CF<sub>3</sub>C(O)O* → CF<sub>2</sub>C(O)O* + F* on Ir(111) with 7.8 × 10¹⁴ F atoms/cm² present beforehand, lateral cell area: 1.03 nm² | optB88-vdW//rev-vdW-DF2 (remark: the same calculation in rev-vdW-DF2 missed its lab check on clean surfaces' barriers) | activation barrier from the adsorbed reactant 1.29 eV | reverse activation barrier from the separately adsorbed products 0.33 eV | energy of the transition state less that on the clean surface, both relative to the gas -0.33 eV
reaction Ni(CH2CHCH2)(Cp)* → Ni(Cp)* + CH2CHCH2* on Al/Ni-terminated NiAl(110) precovered with 5.3 CH3 per nm², lateral cell area: 0.94 nm² | optB88-vdW//rev-vdW-DF2 (remark: the same calculation in rev-vdW-DF2 missed its lab check on clean surfaces' barriers; DFT didn't follow the whole path) | activation barrier from the adsorbed reactant 1.11 eV | energy of the transition state relative to the gas-phase reactant 0.25 eV
reaction HfCpNCl* → HfCpCl* + N* on Hf/N-terminated HfN(100) | rev-vdW-DF2 (remark: this method missed its lab check) | activation barrier from the adsorbed reactant 2.61 eV
SiH<sub>3</sub>CH<sub>3</sub>* → SiH<sub>2</sub>CH<sub>3</sub>* + H* step on Ni/Si-terminated NiSi(111) carrying 1.9 preadsorbed acetylacetonate (acac) ligands per nm², 1.54 nm² cell, acac: acetylacetonate | optB88-vdW//rev-vdW-DF2 (remark: the same calculation in rev-vdW-DF2 missed its lab check on clean surfaces' barriers) | activation barrier from the adsorbed reactant 0.32 eV | reverse activation barrier from the separately adsorbed products 1.19 eV | energy of the transition state relative to the gas-phase reactant -0.19 eV
surface reaction SiHCl<sub>3</sub>* → SiHCl<sub>2</sub>* + Cl* on silicon-terminated tetragonal WSi<sub>2</sub>(112) precovered with 4.8 CH<sub>3</sub>/nm², lateral cell area: 1.24 nm² | r2SCAN+rVV10//rev-vdW-DF2 (remark: the same calculation in rev-vdW-DF2 missed its lab check on clean surfaces' barriers; the barrier may be too high, as the path starts above the reactants' lowest state; the layer rearranges into a higher form than its reference, and a lower one may exist) | activation barrier from the adsorbed reactant 1.94 eV | energy of the transition state relative to the gas-phase reactant 1.64 eV | energy of the transition state less that on the clean surface, both relative to the gas 1.42 eV
*H<sub>2</sub>O → *OH + *H on PF<sub>3</sub>*-precovered Ru(0001), 2.9 PF<sub>3</sub>* nm⁻², lateral cell area: 1.02 nm² | rev-vdW-DF2 (remark: this method missed its lab check on clean surfaces' barriers) | activation barrier from the adsorbed reactant 0.92 eV | reverse activation barrier from the separately adsorbed products 1.29 eV | energy of the transition state less that on the clean surface, both relative to the gas -0.02 eV
SiH<sub>3</sub>CH<sub>3</sub>(a) → SiH<sub>2</sub>CH<sub>3</sub>(a) + H(a) on Si-terminated t-MoSi<sub>2</sub>(112) predosed to a coverage of 6.5 Br atoms/nm², lateral cell area: 1.24 nm² | optB88-vdW//rev-vdW-DF2 (remark: the same calculation in rev-vdW-DF2 missed its lab check on clean surfaces' barriers; the surface itself rearranges; the layer has a lower arrangement that the search missed; the layer rearranges into a higher form than its reference, and a lower one may exist) | activation barrier from the adsorbed reactant 1.30 eV
the reaction Ni(CO)4* → Ni(CO)3* + CO* on Si-terminated NiSi2(111) precovered with 15.6 Ni per nm², 1.15 nm² cell | optB88-vdW//rev-vdW-DF2 (remark: the same calculation in rev-vdW-DF2 missed its lab check on clean surfaces' barriers; an adsorbed state may be short-lived; it may split as it lands; the saddle is mainly another motion than the bond's breaking) | activation barrier from the adsorbed reactant 0.10 eV